Computed values

formula; system; theory; remark; result
amorphous Al2O3 on amorphous InGa3Zn2O8; "Al atom (bonded to 5 O at 1.79 to 2.12 Å; bonded to the added O; 2.7 Å into the amorphous Al2O3 from the interface) at interstitial O (charge 0; 2.9 Å into the amorphous Al2O3 from the interface) in a stack"; PBEsol ΔSCF on HSE06 geometries; "atoms' shifts narrowly missed their lab check; one small model of the interface; includes a wider rearrangement of the stack; the frozen core made Al's shifts 12% off in test molecules"; "Al 2p BE shift vs. the same atom without the defect -0.10 eV; Al 2p chemical shift due to initial-state effects, relative to the same atom in the defect-free system -0.03 eV; final-state component of the Al 2p CLS vs. the same atom in the defect-free cell -0.07 eV"
amorphous Al2O3 between Mo(110) electrodes; "Al atom (bonded to 3 O at 1.82 to 1.86 Å and 3 Mo at 2.78 to 3.00 Å; 2.3 Å into the amorphous Al2O3 from the electrode's outer plane) in a stack"; PBEsol ΔSCF on r2SCAN geometries; "atoms' shifts narrowly missed their lab check; one small model of the interface; the stack has a lower, rebuilt form; the shift's zero is unsure by a few tenths of an eV; the frozen core made Al's shifts 12% off in test molecules"; "aluminum 2p binding energy minus its average over the amorphous Al2O3 region 3 to 5.5 Å away from the metal -1.06 eV; initial-state component of the Al 2p BE shift (vs. mean BE 3–5.5 Å from the metal in a-Al2O3) -0.15 eV; ΔBE(Al 2p) from final-state screening (vs. a-Al2O3 average at 3–5.5 Å from the metal) -0.91 eV"
a-Al2O3/a-SiO2 stack; "Al atom (bonded to 1 H at 1.65 Å and 3 O at 1.71 to 1.74 Å; bonded to the added H; 2.3 Å into the amorphous Al2O3 from the interface) at an O vacancy with added 2 H (charge +2; 3.0 Å into the amorphous Al2O3 from the interface) in a stack"; HSE06 ΔSCF; "atoms' shifts narrowly missed their lab check; one small model of the interface; the frozen core made Al's shifts 12% off in test molecules"; aluminum 2p binding energy minus its average over the interior of the amorphous Al2O3 lacking the defect 0.49 eV